First-principles data

PBEsol on HSE06 geometries predicts that the Al_Ti-F_O associate in rutile TiO2 (charge -1, spin 1/2, about C1 symmetry, nucleus: Ti with 6 O at 1.88 to 2.06 Å, 2.89 Å from the atom with the most spin) (remark: hardly checked against measurements for such a metal; much of the isotropic part may be the PAW potential's error; the orbital term is left out, and may be large) has a ⁴⁷Ti Fermi contact term a_iso of 2.57 MHz.
r2SCAN on HSE06 geometries gives the point defect Ag_Ti in tetragonal SrTiO3 in I4/mcm (charge -1, spin 1, about C1 symmetry, nucleus: Ti with 6 O at 1.88 to 2.04 Å, 3.94 Å from the atom with the most spin) (remark: hardly checked against measurements for such a metal; some of the distortion may be the host's own; in a test radical the isotropic part was over 25% off the all-electron value) a ⁴⁷Ti Fermi contact term a_iso of -5.95 MHz and an A_dip(⁴⁷Ti) (A∥ = A_iso + 2A_dip) of -1.20 MHz.
r2SCAN on HSE06 geometries predicts that the Ti_Hf-Zr_Hf associate in ferroelectric orthorhombic HfO2 (charge -2, spin 1, about C1 symmetry, nucleus: Ti with 7 O at 2.15 to 2.40 Å, part of the defect and with the most spin) (remark: transition-metal guests' couplings missed their lab check; much of the isotropic part may be the PAW potential's error; the electron may be partly the host's own; the orbital term is left out, and may be large; in a test radical the isotropic part was over 25% off the all-electron value) has a ⁴⁷Ti Fermi contact term a_iso of 20.4 MHz.
HSE06 hybrid DFT gives Sc on Mg's site next to Ti on Mg's site in MgO in Fm-3m (charge 0, spin 3/2, about C2v symmetry, nucleus: Ti with 6 O at 2.17 to 2.23 Å, part of the defect and with the most spin) (remark: transition-metal guests' couplings missed their lab check; much of the isotropic part may be the PAW potential's error; the orbital term is left out, and may be large) a ⁴⁷Ti Fermi contact term a_iso of 24.6 MHz.